A neutral Pd vacancy (site 1 of 3) in Ca2Pd4ZnSb3 (P-4m2) (30-atom cell, from the pure elements) was studied in PET-OMAD-S (machine-learned potential), where its formation enthalpy equals 1.11 eV. Within DFT (LDA), a (10-10) film of MgCd2S3 (about 10 Å thick ({211} on the underlying cubic axes), with Mn for the outermost Cd) is found to have an ionization potential of 5.17 eV. The (010) surface of Ta11Nb (Cmmm) (13.9 Å film) was studied in hybrid DFT (HSE06), where its calculated energy band gap equals 0.00 eV. Within hybrid DFT (HSE06), a Pb-for-Ag substitution (next to 6 Ag, 2 Ba and 4 Zn) in BaAg7Zn5 (Cm) (substitution level 1/14) is found to have a mean density of states in a window of roughly ±0.4 eV centred on EF of 0.291 states/eV per atom. Within DFT-PBEsol, a (11-20)-oriented MoNi2Si3 surface (R3m) (thickness t = 7.5 Å) is found to have a mean density of states in a window of roughly ±0.2 eV centred on EF of 0.699 states/eV per atom. a (100)-oriented HfTiN2 surface (C2/m) (thickness t = 4.6 Å) was studied in DFT (r2SCAN), where its avg. NN distance rNN equals 2.028 Å, its height difference between the highest and lowest nuclei in the film equals 3.360 Å and its closest atom–atom distance equals 1.939 Å. Within DFT-PBEsol, FePt4Ni4 (I4/mmm) is found to have a lowest zone-center optical phonon frequency (negative if imaginary) of 95.36 cm^-1. Within MS-B86bl, Te substituting for Sb (site 4 of 4) in In5Al3As4Sb4 (R3m) (1 in 12) (remark: doubtful: it includes the strain energy of another functional's geometry) is found to have a substitution energy E_sub of 0.27 eV.